Calculated properties

Br8Ca2NaSc (No. 10) / r²SCAN+rVV10 / electron effective mass for density of states calculations: 12 m0 / effective density of states in the conduction band at 300 K: 1.1e+21 cm⁻³ / energy separation between the two lowest conduction bands: 0.00 eV / mh: 3.4 m0 / effective hole mass for density of states calculations: 3.8 m0 / valence band effective density of states Nv at 300 K: 1.8e+20 cm⁻³
Sc5TiN6 (C2/m) / r²SCAN / ε2^inter(3 eV): 6.4 / ε2^inter(5 eV): 7.4
Mn (No. 229) / r²SCAN / ε2^inter(0.5 eV): 9.3 / ε2^inter(0.75 eV): 4.7 / ε2^inter(1 eV): 2.8 / ε2^inter(1.25 eV): 4.4 / ε2^inter(1.5 eV): 5.1 / ε2^inter(2 eV): 8.1
Bi3LaY2 (No. 71) / r²SCAN+rVV10 / bulk resistivity times mean free path along the axis where the product is largest: 99.1 ×10⁻¹⁶ Ω m²